Calculated properties

We ran HSE06 on MgGa2S3Se in P1, No. 1 and found that its aggregate shear-wave velocity VS is 2.567 km/s and its θD^el is 297.7 K.

When NiP2 in P21/c, No. 14 is calculated with PBEsol, the aggregate shear-wave velocity VS is 3.919 km/s and the θD^el is 542.5 K.

When ordered Ga0.25Al0.75As in Pm, No. 6 is calculated with PBEsol, the aggregate shear-wave velocity VS is 3.087 km/s and the θD^el is 360.3 K.

We ran PBEsol on HgZn2Te3 in Imm2 and found that its aggregate shear-wave velocity VS is 1.750 km/s and its θD^el is 187.8 K.

When ordered Ba0.375Sr0.625Sn2 in Pm, No. 6 is calculated with PET-OMAD-S (machine-learned potential), the aggregate shear-wave velocity VS is 1.474 km/s and the θD^el is 154.1 K.

We ran PET-OMat-S (machine-learned potential) on ordered Mg2Sn0.5Si0.5O4 in F-43m, No. 216 and found that its aggregate shear-wave velocity VS is 4.444 km/s and its θD^el is 667.3 K.

When MgZn5GeO8 in Immm, No. 71 is calculated with MACE-MPA-0 (machine-learned potential), the aggregate shear-wave velocity VS is 3.139 km/s and the θD^el is 475.5 K.

When Sr3CaCl4Br4 in Cm is calculated with PBEsol, the aggregate shear-wave velocity VS is 1.727 km/s and the θD^el is 183.6 K.